First-principles data

P63/mmc BN(0001) on R-3 ZnTiO3(0001) was studied in r²SCAN+rVV10, where its work of separation W_sep equals 0.542 J m⁻², its shortest nearest-neighbour distance across the interface equals 2.47 Å and its dipole-induced potential shift at the interface equals -1.13 eV.
an AlAs (110)/Ba2MgWO6 (110) junction was studied in r²SCAN+rVV10, where its work of separation W_sep equals 0.967 J m⁻², its shortest nearest-neighbour distance across the interface equals 1.80 Å and its dipole-induced potential shift at the interface equals 1.60 eV.
Within r²SCAN+rVV10, a ThN (110)/hexagonal GaN (11-20) junction, lattice match 3 (remark: this method failed a lab check: work of separation) is found to have a work of separation W_sep of 2.01 J m⁻².
a LiF (100)/ZnAs2 (100) junction was studied in r²SCAN+rVV10, where its work of separation W_sep equals 0.173 J m⁻², its shortest nearest-neighbour distance across the interface equals 2.69 Å and its dipole-induced potential shift at the interface equals -0.707 eV.
Within r²SCAN+rVV10, a FeCo (110)/Fe3Si (110) junction, lattice match 2 is found to have a work of separation W_sep of 5.00 J m⁻², a shortest nearest-neighbour distance across the interface of 2.41 Å and a contact potential difference Φ(FeCo) − Φ(Fe3Si) of 0.252 eV.
Within r²SCAN+rVV10, a MoN (11-20)/HfB2 (11-20) junction is found to have a work of separation W_sep of 3.78 J m⁻², a shortest nearest-neighbour distance across the interface of 1.51 Å and a contact potential difference Φ(MoN) − Φ(HfB2) of -0.266 eV.
Within r²SCAN+rVV10, a SiSe2 (110)/MgAs4 (101) junction is found to have a work of separation W_sep of 0.270 J m⁻², a shortest nearest-neighbour distance across the interface of 2.74 Å and a dipole-induced potential shift at the interface of -0.414 eV.
a CeO2 (110)/GaP (110) junction was studied in r²SCAN+rVV10, where its work of separation W_sep equals 1.47 J m⁻², its shortest nearest-neighbour distance across the interface equals 1.91 Å and its dipole-induced potential shift at the interface equals -2.20 eV.
Within r²SCAN+rVV10, a CdTe (110)/rhombohedral Al2O3 (01-12) junction is found to have a work of separation W_sep of 0.536 J m⁻², a shortest nearest-neighbour distance across the interface of 2.38 Å and a dipole-induced potential shift at the interface of 0.322 eV.
an AgScO2 (0001)/AgGaTe2 (103) junction was studied in r²SCAN+rVV10, where its work of separation W_sep equals 1.41 J m⁻², its shortest nearest-neighbour distance across the interface equals 1.87 Å and its dipole-induced potential shift at the interface equals -2.21 eV.
RuAl (110) on top of LaAlO3 (11−20) was studied in r²SCAN+rVV10 (remark: this method failed a lab check: a work of adhesion's change between two substrates), where its work of separation W_sep equals 1.65 J m⁻², its W_adh (upper limit 2 × metal surface energy) equals 1.65 J m⁻² and its θc equals 113 deg.
a BaTe (100)/Ba3SiO5 (001) junction was studied in r²SCAN+rVV10, where its work of separation W_sep equals 0.674 J m⁻², its shortest nearest-neighbour distance across the interface equals 2.41 Å and its dipole-induced potential shift at the interface equals 2.20 eV.
a RuO2 (110)/TaSi2 (10-10) junction was studied in r²SCAN+rVV10, where its work of separation W_sep equals 3.77 J m⁻², its shortest nearest-neighbour distance across the interface equals 1.67 Å and its contact potential difference Φ(RuO2) − Φ(TaSi2) equals 1.68 eV.
a NbPd3 (112)/Pa (110) junction was studied in r²SCAN+rVV10, where its work of separation W_sep equals 3.82 J m⁻², its shortest nearest-neighbour distance across the interface equals 2.74 Å and its contact potential difference Φ(NbPd3) − Φ(Pa) equals 1.29 eV.
C2/m Ga2O3(100) on F-43m CuI(110), fit 2 was studied in r²SCAN+rVV10, where its work of separation W_sep equals 0.242 J m⁻², its shortest nearest-neighbour distance across the interface equals 2.12 Å and its dipole-induced potential shift at the interface equals -0.464 eV.
Within r²SCAN+rVV10, Fm-3m KF(100) on Immm Li2PdO2(001) is found to have a work of separation W_sep of 0.846 J m⁻², a shortest nearest-neighbour distance across the interface of 1.96 Å and a dipole-induced potential shift at the interface of -1.99 eV.
a BaO (100)/tetragonal BaTiO3 (100) junction was studied in r²SCAN+rVV10, where its work of separation W_sep equals 3.09 J m⁻², its shortest nearest-neighbour distance across the interface equals 1.95 Å and its dipole-induced potential shift at the interface equals -3.05 eV.
Within r²SCAN+rVV10, a NbAs2 (001)/TiSi2 (010) [Fddd] junction is found to have a work of separation W_sep of 2.67 J m⁻², a shortest nearest-neighbour distance across the interface of 2.44 Å and a contact potential difference Φ(NbAs2) − Φ(TiSi2) of -0.373 eV.
Within r²SCAN+rVV10, an InF3 (01-12)/AlAs (110) junction is found to have a work of separation W_sep of 1.26 J m⁻², a shortest nearest-neighbour distance across the interface of 1.74 Å and a dipole-induced potential shift at the interface of -0.0979 eV.
an Ir (100)/TiW (100) [bcc (100)] junction, lattice match 3 was studied in r²SCAN+rVV10, where its work of separation W_sep equals 6.70 J m⁻², its shortest nearest-neighbour distance across the interface equals 2.43 Å and its contact potential difference Φ(Ir) − Φ(TiW) equals 1.87 eV.
Within r²SCAN+rVV10, a BaNb4O6 (001)/Ni3Sn4 (001) junction is found to have a work of separation W_sep of 1.19 J m⁻², a shortest nearest-neighbour distance across the interface of 2.13 Å and a contact potential difference Φ(BaNb4O6) − Φ(Ni3Sn4) of -1.65 eV.
Within r²SCAN+rVV10, a SrO (100)/cubic ZnS (110) junction is found to have a work of separation W_sep of 0.746 J m⁻², a shortest nearest-neighbour distance across the interface of 1.97 Å and a dipole-induced potential shift at the interface of -2.34 eV.
a TaRu (110)/WSe2 (0001) junction was studied in r²SCAN+rVV10 (remark: this method failed a lab check: work of separation), where its work of separation W_sep equals 1.11 J m⁻².
a Ba2Nb5O9 (001)/BAs (100) junction was studied in r²SCAN+rVV10 (remark: this method failed a lab check: work of separation), where its work of separation W_sep equals 1.04 J m⁻².
Within r²SCAN+rVV10, P42/mnm RuO2(101) on R-3c LaAlO3(0001), fit 4 (remark: this method failed a lab check: work of separation) is found to have a work of separation W_sep of 1.37 J m⁻².
Within r²SCAN+rVV10, P42/mnm ZnF2(101) on P42/mnm SnO2(101), fit 3 is found to have a work of separation W_sep of 2.58 J m⁻², a shortest nearest-neighbour distance across the interface of 1.96 Å and a dipole-induced potential shift at the interface of -0.203 eV.
a Cu3Al (001)/ZnSiAs2 (110) junction was studied in r²SCAN+rVV10 (remark: this method failed a lab check: work of separation), where its work of separation W_sep equals 1.47 J m⁻².
Within r²SCAN+rVV10, an YScO3 (110)/La4Ti3O12 (0001) junction is found to have a work of separation W_sep of 2.01 J m⁻², a shortest nearest-neighbour distance across the interface of 2.26 Å and a dipole-induced potential shift at the interface of 0.603 eV.
a Pt3Ge (101)/BeO2H2 (101) junction was studied in r²SCAN+rVV10 (remark: this method failed a lab check: work of separation), where its work of separation W_sep equals 0.567 J m⁻².
Os (0001) on top of W2C (101) was studied in r²SCAN+rVV10, where its work of separation W_sep equals 4.68 J m⁻², its W_adh (upper limit 2 × metal surface energy) equals 4.68 J m⁻², its θc equals 73.4 deg and its interfacial distance equals 2.07 Å.
a c-BN (110)/SrBiO3 (10-1) junction was studied in r²SCAN+rVV10, where its work of separation W_sep equals 1.82 J m⁻², its shortest nearest-neighbour distance across the interface equals 1.50 Å and its dipole-induced potential shift at the interface equals 2.49 eV.
Within r²SCAN+rVV10, a bcc W (110)/tetragonal HfO2 (001) junction, lattice match 3 (remark: this method failed a lab check: work of separation) is found to have a work of separation W_sep of 2.16 J m⁻².